Calculated properties

According to r2SCAN on HSE06 geometries, a B–C defect pair (BAl–CN) in wurtzite aluminium nitride in P63mc (charge 0, spin 1/2, about C1 symmetry, nucleus: N with 1 B at 1.66 Å and 3 Al at 1.91 to 1.92 Å, 2.66 Å from the atom with the most spin) has a quadrupole coupling eQVzz/h of ¹⁴N of 1.54 MHz and a net spin on the atom (in its Voronoi cell) of 0.040 electrons.
At the r2SCAN+rVV10 level, initially clean m-HfO2(-111) after O → 2 Br exchange at 6.9 O sites per nm² (lateral cell area of 1.31 nm²) (remark: a rebuilt layer, which a real surface needn't reach) shows a highest occupied level of the slab's upper half (relative to vacuum) of -7.49 eV and a lowest unoccupied level of the slab's upper half (relative to vacuum) of -4.70 eV.
At the optB88-vdW//rev-vdW-DF2 level, the reaction SiH3CH3* → SiH2CH3* + H* on Si-terminated PtSi(011) (axes b < a < c) precovered with 3.8 CH3 per nm² (simulation cell of 1.58 nm² in the surface plane) (remark: the same calculation in rev-vdW-DF2 missed its lab check on clean surfaces' barriers; it binds differently on the clean surface) shows an energy of the transition state less that on the clean surface, both relative to the gas of 0.14 eV.
According to rev-vdW-DF2//r2SCAN+rVV10, WF6 on the bare Ge(111) (2×2) adatom–rest-atom surface (adsorbed as the whole molecule, 0.60 per square nanometre) (remark: the same calculation in r2SCAN+rVV10 missed its lab check) has an adsorption energy (negative if bound) of -0.38 eV.
According to PBEsol on r2SCAN geometries, substitutional Os on the Ti site (OsTi) in orthorhombic titanium disilicide (TiSi2) in Fddd (remark: not checked against measurements) has a solution energy (against bulk Os and bulk Ti) of 0.76 eV.
At the LAK on r2SCAN geometries level, an O atom (bonded to 4 In; 2.81 Å from the defect) at an O vacancy holding one H (charge -1; as H on metal; the missing O was bonded to 3 In and 1 Zn; nearest metals In at 1.9 Å, Zn at 2.2 Å, In at 2.3 Å, In at 2.5 Å and Ga at 3.2 Å) in amorphous multicomponent oxide with In, Ga and Zn cations in a mole ratio of 4:1:1 (remark: such values missed their lab check; a learned potential made the glass; it may ionize in a larger cell; metals trap two of the electrons, and in HSE06 such forms are almost never as stable as charge +1) shows a quadrupole coupling C_Q of ¹⁷O of 2.91 MHz.
At the ωB97M-V/SMD//B3LYP-D4 level, Si-Si scission by F⁻(aq) (Si model cluster: SiH(SiH3)2-SiH3) (with 6 extra water molecules treated explicitly, 1 mol L⁻¹ etchant, direct pathway involving no adduct) (remark: this method missed its lab check; the change with temperature is unreliable) shows a Gibbs energy barrier at 80 °C (largest rise from the reactants or any minimum reached first) of 123.9 kJ/mol and a log10 of the Eyring rate per bond in s⁻¹ (80 °C, 1 mol/L of etchant) of -5.5.
According to HSE06, a C–Hf defect pair (CAl–HfAl) in alpha-aluminum(III) oxide in R-3c (charge +1, spin 1/2, about C3 symmetry, nucleus: O with 2 Al at 1.77 to 1.80 Å and 1 Hf at 1.99 Å, 2.65 Å from the atom with the most spin, mean of 3 alike) (remark: this charge is never the stable one) has a principal ¹⁷O hyperfine value (smallest in size) of -3.71 MHz, a principal ¹⁷O hyperfine value (middle in size) of -3.75 MHz, a principal ¹⁷O hyperfine value (largest in size) of -12.9 MHz and a core-polarization part of the isotropic ¹⁷O hyperfine coupling of 2.02 MHz.